| crystal | space group | case | method | mean interatomic distance between chlorine and its 2 nearest neighbouring atoms [Å] |
|---|---|---|---|---|
| BeBrCl | Ima2, no. 46 | periodic 1/1 multilayer | PBE+D3(BJ) | 2.026 |